Relaxed structures from a DFT study of Ga on As's site near the interface of Al2O3 on cation-terminated In0.5Ga0.5As(001)

They can include metastable forms and reference structures, such as a clean host or a free molecule. Learned potentials proposed many of the starting structures, and made any amorphous part.

A periodic cell (Al58As47Ga29H2In28O98, charge +1, net moment 1 μB), relaxed in r2SCAN:
262
Lattice="11.849 0 0 0 11.7451 0 0.4268 0.5867 31.418" pbc="T T T"
In 0.48 0.105 0.124
In 11.318 6.628 0.309
O 8.065 11.007 0.29
Ga 2.606 3.351 0.565
Ga 2.911 9.125 0.94
Ga 9.02 9.408 0.919
Ga 8.055 0.984 1.25
As 4.528 4.623 1.499
As 10.158 4.621 1.57
As 7.579 7.513 1.71
As 1.575 7.345 1.792
As 4.45 10.691 1.92
As 1.603 1.617 1.955
As 10.673 10.736 2.034
In 6.056 2.768 2.848
In 11.784 3.245 3.152
Ga 3.13 5.969 3.189
Ga 8.875 5.993 3.205
In 6.04 8.985 3.222
Ga 3.017 0.248 3.443
Ga 9.053 0.235 3.426
In 0.159 8.939 3.383
As 7.486 4.43 4.526
As 1.694 4.563 4.632
As 4.371 7.56 4.644
As 4.472 1.723 4.718
As 10.282 7.464 4.679
As 7.641 10.431 4.723
As 10.332 1.784 4.787
As 1.703 10.452 4.825
In 5.995 6.007 6.045
In 0.107 6.053 6.138
In 6.026 0.186 6.174
In 11.921 0.229 6.206
Ga 3.053 3.149 6.164
Ga 8.899 3.19 6.177
Ga 8.964 8.946 6.186
Ga 3.066 8.994 6.239
As 1.699 1.689 7.643
As 7.596 1.68 7.648
As 4.4 4.63 7.607
As 10.324 4.615 7.617
As 1.668 7.535 7.643
As 7.568 7.481 7.592
As 10.308 10.469 7.617
As 4.437 10.472 7.659
Ga 3.057 0.211 9.104
Ga 8.967 0.203 9.101
In 11.917 3.143 9.106
In 5.997 3.166 9.1
Ga 3.045 6.079 9.092
Ga 8.975 6.084 9.08
In 6.017 8.979 9.11
In 11.911 9.023 9.102
As 1.657 10.507 10.548
As 4.406 1.697 10.564
As 10.336 1.661 10.577
As 7.612 4.644 10.556
As 1.657 4.652 10.552
As 4.412 7.514 10.575
As 10.331 7.534 10.568
As 7.61 10.473 10.559
In 6.053 0.257 12.018
Ga 3.027 3.19 11.991
Ga 8.985 3.185 12.009
Ga 3.005 9.001 11.968
Ga 8.963 8.998 12.024
In 6.047 6.099 12.083
In 11.939 6.103 12.084
In 11.936 11.957 12.08
As 4.393 10.474 13.349
As 1.652 1.792 13.478
As 7.625 1.776 13.485
As 4.406 4.617 13.485
As 10.354 4.607 13.541
As 1.663 7.616 13.545
As 10.309 10.446 13.493
As 7.649 7.558 13.574
Ga 3.079 11.997 14.737
Ga 3.057 6.101 14.926
In 5.988 9.118 14.893
Ga 8.993 12.009 14.88
In 5.969 3.166 15.008
In 11.933 3.196 15.103
Ga 9.018 6.042 15.058
In 11.809 8.97 15.067
As 1.612 10.69 16.194
As 4.489 1.456 16.335
As 7.456 10.757 16.297
As 4.497 7.547 16.378
As 10.367 1.559 16.485
As 7.642 4.529 16.521
As 1.766 4.704 16.48
As 10.373 7.424 16.678
Ga 2.91 9.055 17.403
Ga 8.759 9.114 17.49
Ga 3.076 2.918 17.623
In 6.431 6.446 17.787
In 0.447 0.491 17.998
Ga 8.887 2.817 17.985
O 1.53 8.013 18.146
In 6.091 0.402 18.274
In 0.495 6.201 18.286
O 7.381 8.171 18.39
O 1.627 2.136 18.586
O 7.854 1.508 18.92
O 4.343 3.36 18.936
H 9.671 3.692 18.999
O 2.823 10.043 19.076
O 8.756 10.181 19.11
O 3.385 6.059 19.504
O 4.348 0.73 19.602
Al 1.361 9.003 19.577
Al 7.231 9.318 19.749
O 5.738 10.275 19.667
O 0.74 4.649 19.756
Al 4.591 4.872 19.775
O 6.089 5.855 19.79
O 11.511 9.363 19.82
O 11.682 11.784 19.933
Al 1.172 2.983 20.066
Al 10.202 10.665 20.107
Al 4.049 10.814 20.134
O 11.821 6.998 20.467
Al 4.395 2.283 20.564
Al 8.041 1.512 20.737
O 11.497 2.526 20.84
O 6.301 2.248 20.894
O 2.289 8.359 20.944
Al 3.126 6.854 20.987
O 9.604 0.524 21.099
O 2.621 2.971 21.083
Al 0.496 5.55 21.235
O 7.223 8.248 21.198
Al 11.03 8.375 21.329
O 4.777 4.069 21.369
Al 6.226 6.751 21.351
O 9.618 9.58 21.411
O 8.599 3.137 21.491
Al 11.464 0.85 21.586
O 3.211 10.665 21.794
Al 10.325 3.323 21.946
Al 6.744 3.743 21.889
O 7.38 11.984 21.934
O 2.156 5.7 21.988
O 4.579 6.97 21.981
O 4.33 1.257 22.171
O 10.997 4.95 22.222
O 1.273 0.973 22.385
Al 3.107 4.12 22.427
O 6.967 5.487 22.357
O 9.927 7.431 22.477
Al 8.524 8.598 22.497
O 0.36 9.09 22.515
Al 2.178 9.291 22.46
Al 6.014 1.159 22.593
Al 9.018 11.54 22.803
Al 2.902 12.156 22.811
O 10.902 11.493 23.011
O 11.026 2.421 23.301
O 6.558 2.765 23.348
Al 10.32 6.058 23.476
O 1.645 3.791 23.611
O 2.902 8.139 23.626
O 4.185 4.793 23.701
O 8.587 10.013 23.673
Al 1.037 2.121 23.766
Al 3.836 6.605 23.79
O 7.642 7.735 23.844
Al 11.826 10.263 23.805
O 8.881 1.196 23.975
Al 7.317 6.033 24.041
O 1.804 10.366 24.07
O 8.992 5.227 24.255
O 6.184 0.547 24.374
O 2.843 1.3 24.37
O 11.767 6.396 24.467
Al 7.376 1.85 24.584
Al 1.216 5.151 24.729
O 5.304 6.859 24.73
Al 10.338 1.76 24.931
Al 2.411 9.011 25.088
Al 8.205 8.991 25.104
O 12.127 1.505 25.227
Al 5.072 4.7 25.237
O 11.036 9.606 25.235
O 6.829 4.851 25.263
O 2.653 6.001 25.254
O 6.384 9.598 25.369
O 9.478 7.648 25.607
Al 8.574 4.226 25.749
Al 11.406 7.808 25.72
Al 6.151 11.279 25.811
Al 3.768 1.476 25.863
O 10.276 3.432 25.862
Al 5.421 8.216 25.869
O 7.881 2.59 26.044
O 4.675 3.056 25.975
O 1.256 8.359 26.228
O 3.746 8.796 26.206
O 9.806 0.583 26.328
O 1.092 4.341 26.32
O 4.642 11.813 26.566
O 8.596 9.804 26.703
Al 10.306 10.572 26.679
Al 0.812 1.066 26.798
O 4.545 5.399 26.899
Al 2.649 5.16 27.019
O 12.15 11.202 27.034
O 2.475 1.452 27.133
Al 11.493 3.711 27.128
O 11.129 6.63 27.1
Al 9.36 6.776 27.127
O 6.564 7.586 27.111
O 7.027 12.099 27.17
O 8.687 5.174 27.282
Al 8.502 1.383 27.397
Al 2.633 8.125 27.579
Al 4.895 3.693 27.731
O 11.674 2.096 27.872
O 1.934 6.496 27.994
Al 5.598 6.408 28.124
Al 7.627 9.032 28.08
O 3.142 3.839 28.222
O 10.815 9.54 28.216
Al 5.52 12.04 28.271
O 4.176 7.611 28.42
O 5.994 9.857 28.448
O 4.937 2.085 28.466
O 8.66 2.777 28.528
O 6.225 4.691 28.517
Al 12.12 6.273 28.483
O 8.835 7.648 28.518
Al 0.428 10.406 28.564
Al 3.11 2.022 28.714
Al 7.969 4.331 28.72
O 11.835 4.54 28.726
O 2.024 9.569 28.676
O 9.309 12.206 28.911
Al 10.793 1.336 29.235
Al 5.2 8.627 29.433
O 3.853 11.92 29.366
Al 9.975 8.627 29.502
O 8.41 9.732 29.616
O 6.212 7.201 29.741
O 11.427 7.279 29.696
O 11.909 11.731 29.716
Al 3.028 10.456 29.833
O 6.537 12.139 29.819
O 1.861 2.144 29.962
Al 0.748 3.542 30.026
Al 8.136 11.419 29.969
O 8.341 4.823 30.417
O 11.062 2.617 30.509
O 4.19 9.376 30.634
In 5.093 0.982 31.146
O 1.603 4.635 31.099
H 4.409 2.653 31.223
O 10.454 8.93 31.208
O 2.16 10.77 31.319
Ga 9.427 3.495 31.353
In 7.026 6.273 31.39

A periodic cell (Al58As47Ga29H2In28O98, charge +1, net moment 1 μB), relaxed in r2SCAN:
262
Lattice="11.849 0 0 0 11.7451 0 0.4268 0.5867 31.418" pbc="T T T"
In 0.607 0.225 0.03
In 6.487 5.879 0.055
Ga 8.731 3.296 0.233
O 8.317 11.015 0.181
In 5.671 0.955 0.295
In 11.42 6.752 0.281
Ga 2.999 3.292 0.542
Ga 9.163 0.894 0.747
Ga 9.13 9.41 0.928
Ga 2.998 9.215 0.975
As 4.579 4.804 1.644
As 10.26 4.78 1.606
As 1.643 7.42 1.821
As 7.613 7.622 1.755
As 1.738 1.679 1.909
As 4.545 10.771 1.89
As 10.813 10.713 2.049
In 5.996 2.886 2.814
In 0.062 3.275 3.097
Ga 8.923 6.1 3.238
In 6.027 9.1 3.241
Ga 3.149 6.065 3.268
Ga 9.258 0.249 3.41
Ga 3.087 0.271 3.416
In 0.257 8.931 3.471
As 7.548 4.463 4.501
As 4.506 1.772 4.72
As 1.72 4.623 4.66
As 10.314 7.535 4.735
As 4.429 7.627 4.699
As 7.694 10.549 4.672
As 10.425 1.869 4.764
As 1.768 10.516 4.85
In 6.042 6.031 6.042
In 0.122 0.282 6.212
In 6.082 0.261 6.169
Ga 3.096 3.198 6.167
Ga 8.948 3.234 6.165
In 0.137 6.096 6.176
Ga 8.993 9.054 6.184
Ga 3.119 9.053 6.27
As 4.438 4.676 7.616
As 10.348 4.655 7.632
As 7.6 7.546 7.572
As 10.347 10.539 7.63
As 1.738 1.744 7.654
As 7.644 1.739 7.654
As 1.705 7.591 7.658
As 4.491 10.543 7.667
Ga 3.092 0.26 9.112
Ga 8.998 0.256 9.114
In 6.027 3.21 9.107
In 11.946 3.182 9.119
Ga 3.076 6.123 9.099
Ga 8.996 6.141 9.077
In 6.043 9.019 9.112
In 11.936 9.068 9.112
As 4.435 1.741 10.575
As 10.361 1.706 10.593
As 1.685 4.694 10.558
As 7.636 4.695 10.559
As 4.437 7.558 10.582
As 10.353 7.577 10.573
As 7.636 10.513 10.56
As 1.684 10.551 10.553
In 6.071 0.285 12.023
Ga 3.046 3.226 12
Ga 9.001 3.227 12.016
Ga 3.02 9.034 11.974
Ga 8.979 9.033 12.031
In 11.955 0.244 12.089
In 6.061 6.133 12.091
In 11.955 6.134 12.087
As 4.408 10.502 13.355
As 1.668 1.824 13.486
As 7.639 1.806 13.488
As 4.422 4.649 13.495
As 10.368 4.639 13.549
As 10.324 10.476 13.5
As 1.675 7.644 13.551
As 7.663 7.589 13.58
Ga 3.087 0.275 14.741
Ga 8.998 0.287 14.886
Ga 3.061 6.121 14.936
In 5.992 9.136 14.9
In 5.976 3.185 15.015
In 11.937 3.217 15.112
Ga 9.025 6.068 15.066
In 11.81 8.985 15.072
As 1.618 10.703 16.189
As 4.493 1.473 16.341
As 7.46 10.773 16.301
As 4.501 7.563 16.386
As 10.367 1.58 16.493
As 7.652 4.543 16.526
As 1.772 4.716 16.49
As 10.376 7.439 16.687
Ga 2.903 9.063 17.405
Ga 8.749 9.118 17.493
Ga 3.069 2.921 17.635
In 6.423 6.442 17.796
In 0.441 0.489 17.993
Ga 8.88 2.824 18.001
O 1.522 8.018 18.141
In 6.083 0.403 18.279
In 0.496 6.198 18.301
O 7.374 8.168 18.392
O 1.618 2.132 18.591
O 7.841 1.514 18.929
O 4.339 3.353 18.947
H 9.657 3.695 19.023
O 2.805 10.051 19.076
O 8.735 10.18 19.114
O 3.364 6.042 19.507
O 4.342 0.726 19.609
Al 1.346 9.008 19.571
O 5.722 10.267 19.667
O 0.718 4.629 19.765
Al 4.578 4.864 19.787
O 6.077 5.845 19.798
Al 7.214 9.31 19.754
O 11.488 9.345 19.81
O 11.672 11.766 19.926
Al 1.158 2.966 20.076
Al 10.185 10.651 20.105
Al 4.036 10.81 20.135
O 11.8 6.975 20.458
Al 4.386 2.274 20.575
Al 8.025 1.506 20.746
O 6.286 2.245 20.91
O 11.483 2.508 20.861
O 2.274 8.35 20.931
Al 3.099 6.839 20.989
O 9.59 0.511 21.096
O 2.613 2.95 21.085
Al 0.465 5.531 21.241
O 7.199 8.238 21.203
Al 11.006 8.352 21.318
O 4.756 4.062 21.385
Al 6.212 6.736 21.361
O 9.6 9.564 21.408
O 8.581 3.124 21.511
Al 11.455 0.822 21.577
O 3.187 10.658 21.791
Al 6.731 3.733 21.911
O 7.366 11.977 21.939
Al 10.307 3.303 21.965
O 2.13 5.685 21.991
O 4.557 6.936 21.979
O 4.318 1.24 22.184
O 10.961 4.938 22.229
O 1.25 0.964 22.39
Al 3.091 4.104 22.428
O 6.94 5.477 22.384
O 9.897 7.41 22.465
Al 8.505 8.586 22.499
O 0.34 9.064 22.495
Al 2.158 9.278 22.451
Al 6 1.14 22.614
Al 9.007 11.53 22.804
Al 2.88 12.146 22.808
O 10.892 11.476 23.004
O 11.009 2.438 23.34
O 6.529 2.754 23.371
Al 10.255 6.037 23.479
O 1.626 3.773 23.588
O 2.897 8.126 23.604
O 4.167 4.758 23.733
O 8.566 10.004 23.672
Al 1.012 2.109 23.776
Al 3.84 6.587 23.786
Al 11.793 10.223 23.793
O 7.643 7.721 23.851
O 8.884 1.198 23.957
Al 7.235 6.036 24.085
O 1.767 10.333 24.063
O 8.943 5.213 24.299
O 6.203 0.528 24.394
O 2.813 1.276 24.372
O 11.71 6.38 24.459
Al 7.386 1.832 24.58
Al 1.163 5.142 24.674
O 5.329 6.878 24.686
Al 10.316 1.769 24.96
Al 2.37 8.969 25.069
Al 8.184 8.976 25.106
O 2.592 6.028 25.189
O 10.969 9.548 25.195
O 12.109 1.541 25.259
Al 5.053 4.564 25.255
O 6.786 4.812 25.294
O 6.37 9.596 25.379
O 9.434 7.609 25.651
Al 11.347 7.765 25.729
Al 8.54 4.205 25.798
Al 5.404 8.212 25.848
Al 3.736 1.4 25.87
Al 6.15 11.277 25.852
O 7.878 2.553 26.049
O 4.593 2.995 26.042
O 10.254 3.425 25.951
O 1.205 8.338 26.216
O 3.713 8.748 26.181
O 9.775 0.563 26.307
O 1.081 4.326 26.264
Al 10.262 10.547 26.639
O 4.63 11.776 26.556
O 8.562 9.787 26.702
Al 0.772 1.011 26.804
O 4.485 5.363 26.846
Al 2.613 5.22 26.895
O 12.133 11.124 26.914
O 2.44 1.383 27.136
O 11.083 6.527 27.103
O 6.525 7.573 27.111
Al 11.545 3.655 27.163
Al 9.315 6.712 27.156
O 7.008 12.061 27.255
Al 8.477 1.372 27.435
O 8.589 5.132 27.356
Al 2.625 8.089 27.555
Al 4.746 3.631 27.806
O 11.655 2.029 27.917
O 1.903 6.489 27.943
Al 5.541 6.387 28.108
Al 7.611 8.995 28.084
O 10.802 9.467 28.142
O 2.991 3.968 28.236
O 4.158 7.586 28.402
Al 0.469 10.263 28.407
Al 5.543 11.908 28.417
O 4.844 2.015 28.528
Al 12.105 6.232 28.474
O 8.814 7.614 28.532
O 5.994 9.866 28.489
O 8.397 2.718 28.622
O 6.07 4.667 28.56
O 1.999 9.409 28.676
Al 3.175 1.471 28.755
Al 7.812 4.305 28.787
O 12.062 4.469 28.755
O 9.366 12.155 28.847
O 3.812 11.62 29.163
Al 10.928 1.092 29.262
Al 5.162 8.62 29.428
Al 1.75 3.825 29.526
Al 9.974 8.607 29.475
O 8.418 9.704 29.595
O 12.161 11.571 29.563
O 6.2 7.221 29.718
O 11.413 7.233 29.687
O 2.003 2.097 29.891
Al 2.948 10.319 29.87
Al 8.178 11.396 29.919
O 6.567 12.131 29.968
O 8.137 4.927 30.487
O 4.132 9.262 30.663
O 10.977 1.783 30.891
O 2.171 4.707 30.944
H 4.572 2.825 31.224
O 10.512 8.96 31.161
O 2.176 10.776 31.365

A periodic cell (Al58As47Ga29H2In28O98, charge +1, net moment 1 μB), relaxed in r2SCAN:
262
Lattice="11.849 0 0 0 11.7451 0 0.4268 0.5867 31.418" pbc="T T T"
In 0.571 0.156 0.037
Ga 2.733 3.304 0.229
O 7.83 10.683 0.195
In 11.394 6.654 0.271
In 5.902 0.01 0.4
Ga 2.911 9.123 0.857
Ga 8.912 9.301 0.855
Ga 7.458 1.983 1.258
As 4.446 4.727 1.517
As 10.274 4.712 1.616
As 1.738 1.663 1.839
As 1.568 7.408 1.81
As 7.553 7.45 1.754
As 10.554 10.77 1.867
As 4.385 10.542 2.081
In 0.072 3.23 3.06
In 5.881 3.159 3.139
Ga 3.125 6.038 3.226
Ga 8.919 6.033 3.232
In 6.011 8.89 3.293
In 0.099 9.044 3.315
Ga 2.983 0.297 3.436
Ga 9.333 11.749 3.654
As 1.693 4.596 4.648
As 7.547 4.567 4.676
As 10.302 7.535 4.691
As 7.603 10.442 4.741
As 4.425 1.744 4.778
As 10.367 1.862 4.754
As 4.346 7.552 4.764
As 1.663 10.498 4.817
In 0.11 6.097 6.14
In 6.029 0.238 6.211
In 11.924 0.275 6.236
Ga 3.025 3.193 6.204
Ga 8.918 3.204 6.235
In 5.988 6.072 6.181
Ga 8.98 8.981 6.222
Ga 3.03 9.046 6.257
As 10.339 4.659 7.639
As 10.315 10.51 7.646
As 1.682 1.734 7.684
As 7.608 1.703 7.686
As 4.392 4.637 7.666
As 1.661 7.567 7.666
As 7.581 7.553 7.659
As 4.42 10.516 7.67
Ga 3.05 0.246 9.13
Ga 8.974 0.227 9.141
In 6 3.185 9.146
In 11.91 3.188 9.149
Ga 3.04 6.113 9.122
Ga 8.983 6.117 9.114
In 11.91 9.049 9.13
In 5.997 9.04 9.15
As 4.403 1.717 10.594
As 10.336 1.693 10.605
As 1.658 4.688 10.583
As 7.617 4.674 10.579
As 4.41 7.545 10.596
As 10.335 7.563 10.598
As 1.656 10.534 10.568
As 7.609 10.51 10.593
Ga 3.027 3.218 12.015
Ga 8.986 3.214 12.036
Ga 3.002 9.026 11.99
In 11.937 0.238 12.104
In 6.05 0.286 12.056
In 6.047 6.128 12.104
In 11.939 6.131 12.117
Ga 8.96 9.022 12.051
As 4.392 10.492 13.367
As 1.653 1.816 13.494
As 7.627 1.805 13.506
As 4.409 4.642 13.5
As 10.311 10.469 13.51
As 10.355 4.628 13.562
As 1.664 7.642 13.566
As 7.651 7.58 13.592
Ga 3.077 12.017 14.749
Ga 8.995 0.287 14.897
Ga 3.056 6.12 14.942
In 5.988 9.137 14.911
In 5.967 3.189 15.028
In 11.934 3.215 15.126
Ga 9.02 6.062 15.078
In 11.806 8.989 15.088
As 1.613 10.707 16.201
As 4.496 1.465 16.337
As 7.46 10.773 16.304
As 4.5 7.561 16.384
As 10.373 1.573 16.498
As 7.647 4.545 16.531
As 1.772 4.718 16.491
As 10.379 7.435 16.692
Ga 2.912 9.067 17.403
Ga 8.765 9.126 17.493
Ga 3.079 2.921 17.625
In 6.43 6.456 17.793
In 0.446 0.492 18.016
Ga 8.89 2.827 17.998
O 1.531 8.024 18.138
In 6.095 0.408 18.285
In 0.51 6.206 18.309
O 7.383 8.182 18.382
O 1.628 2.14 18.577
O 7.863 1.509 18.916
O 4.352 3.355 18.928
H 9.668 3.715 19.004
O 2.827 10.046 19.073
O 8.761 10.188 19.108
O 3.382 6.046 19.495
O 4.345 0.727 19.589
Al 1.367 9.009 19.575
Al 7.236 9.322 19.75
O 5.744 10.279 19.66
O 0.748 4.644 19.758
Al 4.593 4.863 19.773
O 6.086 5.853 19.782
O 11.515 9.358 19.814
O 11.687 11.781 19.944
Al 1.174 2.975 20.064
Al 10.21 10.666 20.111
Al 4.055 10.813 20.133
O 11.822 6.985 20.458
Al 4.4 2.272 20.565
Al 8.042 1.501 20.737
O 11.49 2.524 20.815
O 6.302 2.231 20.884
O 2.29 8.347 20.933
Al 3.125 6.841 20.981
O 9.604 0.517 21.097
O 2.627 2.955 21.076
Al 0.492 5.539 21.241
O 7.222 8.239 21.185
Al 6.226 6.742 21.347
Al 11.033 8.367 21.322
O 4.78 4.051 21.361
O 9.618 9.569 21.398
O 8.597 3.124 21.487
Al 11.456 0.864 21.611
O 3.218 10.646 21.784
Al 10.324 3.312 21.935
Al 6.74 3.72 21.891
O 7.377 11.956 21.912
O 2.156 5.689 21.982
O 4.579 6.957 21.97
O 4.335 1.226 22.16
O 10.992 4.936 22.222
O 6.959 5.469 22.345
O 1.278 0.952 22.372
Al 3.102 4.104 22.422
O 9.926 7.418 22.456
Al 8.525 8.582 22.482
O 0.366 9.078 22.508
Al 2.185 9.275 22.453
Al 6.016 1.12 22.596
Al 9.014 11.52 22.793
Al 2.902 12.133 22.803
O 10.896 11.471 23.01
O 11.036 2.361 23.255
O 6.554 2.729 23.343
Al 10.312 6.055 23.473
O 1.637 3.773 23.594
O 2.911 8.127 23.62
O 4.188 4.776 23.685
O 8.586 9.993 23.657
Al 1.064 2.09 23.771
Al 3.836 6.586 23.786
O 7.636 7.717 23.821
Al 11.838 10.254 23.799
O 8.873 1.183 23.953
Al 7.301 6.018 24.03
O 1.821 10.36 24.055
O 8.982 5.206 24.228
O 2.831 1.308 24.343
O 6.2 0.497 24.365
O 11.78 6.387 24.433
Al 7.366 1.812 24.585
Al 1.214 5.134 24.713
O 5.312 6.838 24.713
Al 10.341 1.714 24.901
Al 2.431 9.007 25.082
Al 8.207 8.971 25.081
O 12.122 1.471 25.217
Al 5.07 4.672 25.225
O 6.827 4.816 25.238
O 2.657 5.973 25.239
O 11.053 9.592 25.228
O 6.389 9.573 25.373
O 9.501 7.609 25.544
Al 8.566 4.18 25.701
Al 11.43 7.799 25.689
O 10.269 3.39 25.796
Al 6.13 11.254 25.833
Al 3.742 1.479 25.853
Al 5.428 8.188 25.867
O 7.864 2.556 26.048
O 4.663 3.047 25.952
O 1.272 8.344 26.205
O 3.758 8.776 26.204
O 9.788 0.542 26.3
O 1.07 4.326 26.297
O 4.619 11.82 26.527
O 8.616 9.744 26.682
Al 10.314 10.541 26.68
Al 0.794 1.067 26.81
O 4.552 5.38 26.887
Al 2.647 5.127 27.005
O 2.446 1.5 27.1
Al 11.461 3.691 27.087
O 11.155 6.611 27.053
Al 9.389 6.709 27.05
O 6.586 7.509 27.074
O 12.14 11.2 27.056
O 8.728 5.106 27.232
O 6.996 12.076 27.195
Al 8.488 1.338 27.377
Al 2.631 8.11 27.576
Al 4.885 3.682 27.722
O 11.62 2.09 27.864
O 1.941 6.474 27.972
Al 7.639 8.905 28.022
Al 5.608 6.364 28.107
O 3.131 3.825 28.204
O 10.834 9.501 28.21
Al 5.441 12.098 28.309
O 4.953 2.1 28.447
Al 12.129 6.251 28.442
O 4.181 7.575 28.407
O 6.043 9.745 28.408
O 8.753 2.735 28.523
O 6.264 4.656 28.481
O 8.869 7.533 28.46
Al 0.412 10.415 28.595
Al 3.134 1.954 28.726
Al 8.012 4.292 28.687
O 11.797 4.532 28.682
O 1.996 9.529 28.685
O 9.282 12.133 28.875
O 3.74 11.908 29.141
Al 10.692 1.38 29.23
Al 5.21 8.59 29.412
Al 9.992 8.534 29.453
O 8.438 9.58 29.529
O 6.207 7.152 29.736
O 11.449 7.24 29.673
O 11.833 11.757 29.735
Al 3.054 10.479 29.762
Al 8.112 11.243 29.828
O 6.51 12.005 29.801
O 1.795 2.135 29.904
Al 0.729 3.559 29.977
O 8.386 4.869 30.371
O 11.006 2.681 30.517
O 4.212 9.394 30.593
H 4.214 3.205 30.718
O 1.567 4.636 31.07
O 10.427 8.857 31.188
O 2.165 10.767 31.258
Ga 9.589 3.718 31.377
In 7.003 6.252 31.392
